At the r2SCAN level, Fe4B3 in Immm shows a net moment of 1.00 μB per atom.

According to HSE06, Dy2MgGeO6 in P21/c (remark: 4f moments left out) has a net moment of 0.00 μB per atom.

At the r2SCAN level, Ta3NbN4 in P-6m2 shows a net moment of 0.00 μB per atom.

At the PBEsol level, RbSc8Cl8 in R-3m (remark: the magnetic order is undecided) shows a net moment of 0.25 μB per atom.

According to r2SCAN+rVV10, Li3AlSb2 in Cmce has a net moment of 0.00 μB per atom.

According to r2SCAN, ScAl in Pbam has a net moment of 0.00 μB per atom.

According to r2SCAN, Ba4ZrS6 in R-3c has a net moment of 0.00 μB per atom.

According to r2SCAN, Ti2Si in P6222 has a net moment of 0.00 μB per atom.